Simulation summary

orthorhombic Sr(OH)2·H2O [Pmc2_1, orthorhombic] was studied in r²SCAN+rVV10, where its mass density equals 3.19 g/cm3, its formation energy ΔE_cp relative to the most competing phases equals 67 meV/atom and its crystal binding energy relative to isolated atoms equals 4.09 eV/atom.
Within r²SCAN+rVV10, tetragonal YScSb [P4/nmm, tetragonal] is found to have a mass density of 5.56 g/cm3, a formation energy ΔE_cp relative to the most competing phases of -52 meV/atom, a crystal binding energy relative to isolated atoms of 4.81 eV/atom and a density of states at the Fermi level of 0.63 per eV per atom.
Experimentally, Fe4O3(AsO4)2 (P-1) has a density of 4.95 g/cm³ (angelellite, measured specific gravity, natural mineral with some Sb). angelellite (Fe4O3(AsO4)2) was studied in DFT-r2SCAN, where its mass density equals 4.82 g/cm3, its formation energy ΔE_cp relative to the most competing phases equals 4 meV/atom and its crystal binding energy relative to isolated atoms equals 4.80 eV/atom.
hexagonal BaMnS3 [P6_3/mmc, hexagonal] was studied in r²SCAN+rVV10, where its mass density equals 4.38 g/cm3 and its crystal binding energy relative to isolated atoms equals 4.50 eV/atom.